First-principles data

* GaY3Si3 (Imm2, No. 44): r2SCAN V/N 21.0 A^3/atom
* TaCo3Al2 (P4/mmm): HSE12s V/N 11.9 A^3/atom